Calculated properties

Calculations on LaReSi₂ (Cmcm) with DFT (PBEsol) yield a bulk modulus of 123 GPa. With GFN1-xTB (tight binding), we obtain for Al₄NPAs₂ (P-42m) ((001) in-plane biaxial strain of -1%) (remark: without LO-TO splitting) a highest zone-center phonon frequency of 411 cm⁻¹. With DFT-LDA, we obtain for CsRb2TcO4 (I-4) (remark: doubtful: it relaxed to a cell whose proportions differ from the given one's by over 8%) a formation energy of -1.81 eV per atom. Calculations on PbMn₂O₆ (P-31m) with HSE06 hybrid DFT (remark: not the ground state) yield a largest spin moment on one atom of 2.701 μB. With r2SCAN meta-GGA, we obtain for LaYO4 (P1) (+1.5% biaxial strain in the (010) plane) a longest distance from Y to its first shell of neighbours of 2.497 Å and a strain normal to the (010) plane of -1.170 %. Calculations on ReSSe (P-3m1) with RPA@r²SCAN yield a formation energy of -0.18 eV per atom. Calculations on Cs₅K₃S₂Se₂ (Cm) (uniaxial [100] strain of +2.4%, laterally clamped) with optB88-vdW yield a computed smallest direct gap of 1.795 eV. With HISS, we obtain for Li₂InAlS₂Se₂ (P1) a bulk modulus of 43 GPa.